DFT results

DFT-r2SCAN run on B2Pd5 [#15] finished: density = 10.56 g/cc, energy relative to competing phases = 8 meV per atom, atomisation energy per atom = 4.95 eV atom⁻¹, electronic DOS g(EF) = 0.31 per eV per atom [observed: density = 10.684 g/cm³ (X-ray)]